DFT results

1. interstitial H in a-InGaZnO₄ cooled at a rate of 3 K ps⁻¹, 168-atom cell, configuration 1, Fermi energy at the conduction band edge, ½H₂ reference: r²SCAN (remark: a learned potential made the glass; not checked against measurements; includes a lasting rearrangement of the glass) formation energy at the most stable site (charge -1, as a hydroxyl beside two trapped electrons) 0.42 eV